| Crystal | Space group | System | Functional | Remark | Electron effective mass [m_e] |
|---|---|---|---|---|---|
| sulfur | C2/c | - | PBEsol+D3(BJ) | - | 0.30 |
| K2AuBr5 | C2/m | - | mBEEF | doubtful | 0.36 |
| RhAsP | P21/c | - | DFT (r2SCAN) | - | 1.86 |
| Li3Ta2NbCo3Al3 | Imm2 | - | MGGAC | doubtful | 0.37 |
| YAgSTe | P21 | - | DFT (LDA) | - | 0.42 |
| Cs3InBr4 | I4/mmm | - | DFT (r2SCAN) | - | 0.69 |
| Te4AsP3S2 | Cm | - | r2SCAN+D3(BJ) | - | 0.20 |
| CuAgB2S4 | I-4 | - | DFT (r2SCAN) | - | 0.52 |
| spinel Sn3N4 | Fd-3m | - | DFT (PBEsol) | - | 0.09 |
| Pb4CdS5 | I4/m | - | HISS | - | 0.23 |
| Sn3Pt2S10 | C2/m | sheet, 2 layers | HISS | doubtful | 0.48 |
| GaAlSe3 | C2/m | sheet, 2 layers | HSE06+D3(BJ) | doubtful | 1.16 |
| In3Ga2P5 | Imm2 | - | DFT (r2SCAN) | - | 0.10 |
| MgSbSe2Br | C2/m | - | DFT (r2SCAN) | - | 0.34 |
| K2Al2As2O | P-1 | - | DFT (PBEsol) | doubtful | 0.31 |
| CaPS3 | R-3 | sheet, 4 layers | r2SCAN+D4 | - | 0.62 |
| ZrOTe | P4/nmm | sheet, 1 layer | r2SCAN+D3(BJ) | - | 1.27 |
| Ta2Co2AlSb | I-42d | - | hybrid DFT (HSE06) | - | 0.95 |
| Cd4Te3Se | P-43m | - | DFT (r2SCAN) | - | 0.09 |
| ThNAt | P4/nmm | sheet, 3 layers | MS0 | - | 0.54 |
| BiRhBr6 | C2 | - | HISS | - | 1.40 |
| As4Se3SBr4 | Cm | - | rVV10 | - | 0.23 |
| Pb3CdS4 | Imm2 | - | HSE12+SOC | - | 0.22 |
| Ni6ZnCdO14 | R3 | - | DFT (r2SCAN) | doubtful | 1.62 |